DFT results

1. Ga$_3$Co$_3$Ge (space group R-3m), neutral antisite cobalt on the germanium sublattice (Co$_\text{Ge}$), 28-atom simulation cell, with respect to the elemental phases: PBEsol E$_f$ 0.54 eV
2. Ti$_3$NbO$_8$ (space group Cm), neutral oxygen monovacancy (V$_\text{O}$) (site 3 of 8), 36-atom simulation cell, with respect to the elemental phases: PBEsol E$_f$ 5.37 eV
3. W$_3$V$_2$N$_5$ (space group P-6m2), neutral antisite vanadium on the tungsten sublattice (site 2 of 2), 40-atom simulation cell, with respect to the elemental phases: PBEsol E$_f$ -2.58 eV
4. AuAg2In (space group I4/mmm), neutral Ag vacancy, 36-atom cell, from the pure elements: r2SCAN+SOC (remark: doubtful: it includes the strain energy of another functional's geometry) E$_f$ 0.42 eV
5. Ca3Cu8Ga3 (space group P-1), neutral Ca vacancy (4-fold site), 28-atom cell, from the pure elements: MS-PBEl (remark: doubtful: it includes the strain energy of another functional's geometry) E$_f$ 2.57 eV
6. InIr$_2$Sc (space group P4/mmm), neutral scandium monovacancy (V$_\text{Sc}$), 32-atom simulation cell, with respect to the elemental phases: r2SCAN+SOC E$_f$ 4.99 eV
7. NiPd$_3$Pt$_4$ (space group C2/m), neutral antisite nickel on the palladium sublattice (Ni$_\text{Pd}$) (next to 2 Ni, 2 Pd and 8 Pt), 32-atom simulation cell, with respect to the elemental phases: PBEsol E$_f$ -0.03 eV
8. Ta5V5Si6 (space group Amm2), neutral N interstitial, 32-atom cell, from the pure elements: PBEsol E$_f$ -3.68 eV